Formula & System & Method & Net spin on all the Ir atoms [electrons] & Net spin on all the O atoms [electrons] & Net spin on all the Zn atoms [electrons] \\
\hline
wurtzite ZnO & Ir replacing Zn (IrZn), net charge +1, S = 1 spin state, roughly Cs-symmetric & PBEsol on HSE06 geometries & 1.24 & 0.63 & 0.13 \\